First-principles data

[r2SCAN+rVV10//rev-vdW-DF2] the reaction HCOOH* → CHOH* + O* on Ru(10-15) precovered with 1.8 PhEt per nm², 1.69 nm² cell, PhEt: ethylbenzene (remark: the same calculation in rev-vdW-DF2 missed its lab check on clean surfaces' barriers): reverse activation barrier from the separately adsorbed products = 1.52 eV
[rev-vdW-DF2] the reaction CO2* → CO* + O* on Ir(211) precovered with 9.1 O per nm², 1.09 nm² cell (remark: this method missed its lab check on clean surfaces' barriers; the layer rearranges into a higher form than its reference, and a lower one may exist; the layer has a lower arrangement that the search missed; the search may have missed a lower arrangement of the layer): reverse activation barrier from the separately adsorbed products = 0.84 eV
[RPBE//rev-vdW-DF2] reaction Si3H8* → SiH3SiH2* + SiH3* on Ru/Si-terminated CsCl-type RuSi(110) precovered with 3.1 PF3 per nm², slab area 0.97 × 10⁻¹⁴ cm² per cell (remark: an adsorbate has partly split; the saddle has no imaginary mode on a rigid slab; the barrier may be too low, as DFT didn't follow the whole path): reverse activation barrier from the separately adsorbed products = 2.08 eV
[RPBE//rev-vdW-DF2] elementary step HCO* → CH* + O* on the Si-terminated (110) surface of Mo₃Si at a preadsorbed Si coverage of 17.7 nm⁻², slab area 1.35 × 10⁻¹⁴ cm² per cell (remark: the surface itself rearranges; an adsorbed state may be short-lived; the search may have missed a lower arrangement of the layer): reverse activation barrier from the separately adsorbed products = 2.40 eV
[r2SCAN+rVV10//rev-vdW-DF2] the reaction NH3* → NH2* + H* on Mo(321) precovered with 3.0 (CH3)3CN per nm², 1.67 nm² cell (remark: the same calculation in rev-vdW-DF2 missed its lab check on clean surfaces' barriers; the layer has a lower arrangement that the search missed; counts from the reactant's rearranged layer; the top may be too high, as its layer is in a higher form than the reactant's; the search may have missed a lower arrangement of the layer): reverse activation barrier from the separately adsorbed products = 2.26 eV
[rev-vdW-DF2] SiH₂Cl₂(ads) → SiHCl₂(ads) + H(ads) on Si-terminated TaSi₂(101̄2), N(CH₃)₂-precovered at 3.9 nm⁻², slab area 1.53 × 10⁻¹⁴ cm² per cell (remark: this method missed its lab check on clean surfaces' barriers; the layer rearranges into a higher form than its reference, and a lower one may exist; the surface itself rearranges; getting through the layer probably has a higher barrier): reverse activation barrier from the separately adsorbed products = 0.38 eV
[rev-vdW-DF2] the reaction SiHCl3* → SiHCl2* + Cl* on Si-terminated PtSi(011) (axes b < a < c) precovered with 5.1 F per nm², 1.58 nm² cell (remark: this method missed its lab check on clean surfaces' barriers; the surface itself rearranges; the layer rearranges into a higher form than its reference, and a lower one may exist): reverse activation barrier from the separately adsorbed products = 1.57 eV
[RPBE//rev-vdW-DF2] reaction H2* → 2 H* on Al/Co-terminated CoAl(110) precovered with 14.3 Al per nm², slab area 0.91 × 10⁻¹⁴ cm² per cell: reverse activation barrier from the separately adsorbed products = 1.70 eV, energy of the transition state relative to the gas-phase reactant = 0.70 eV
[r2SCAN+rVV10//rev-vdW-DF2] SiH₂Cl₂* → SiHCl₂* + H* on Co/Si-terminated CoSi(100) with 1.9 (EtCp) per nm² already adsorbed, slab area 1.56 × 10⁻¹⁴ cm² per cell (remark: the same calculation in rev-vdW-DF2 missed its lab check on clean surfaces' barriers; the slab's lower magnetic state isn't used): reverse activation barrier from the separately adsorbed products = 0.14 eV, energy of the transition state relative to the gas-phase reactant = -1.70 eV
[rev-vdW-DF2] the reaction HCOOH* → HCO* + OH* on Rh(111) precovered with 1.9 (Cp) per nm², 1.57 nm² cell (remark: this method missed its lab check on clean surfaces' barriers): reverse activation barrier from the separately adsorbed products = 0.48 eV
[rev-vdW-DF2] Si₃H₈* + Br* → SiH₃SiH₂SiH₂* + HBr* step on Si-terminated MoSi₂(112) (tetragonal phase) at 6.5 nm⁻² Br precoverage, slab area 1.24 × 10⁻¹⁴ cm² per cell (remark: this method missed its lab check on clean surfaces' barriers; the surface itself rearranges; the layer rearranges into a higher form than its reference, and a lower one may exist; the layer has a lower arrangement that the search missed; the barrier may be too high, as the path starts above the reactants' lowest state): reverse activation barrier from the separately adsorbed products = 1.37 eV
[optB88-vdW//rev-vdW-DF2] CH₂CHCH(ads) → CHCHCH(ads) + H(ads) on Ni-terminated δ-Ni₂Si(100) (axes b < a < c), Si-precovered at 15.3 nm⁻², slab area 1.05 × 10⁻¹⁴ cm² per cell (remark: the same calculation in rev-vdW-DF2 missed its lab check on clean surfaces' barriers): reverse activation barrier from the separately adsorbed products = 1.37 eV, energy of the transition state less that on the clean surface, both relative to the gas = 0.44 eV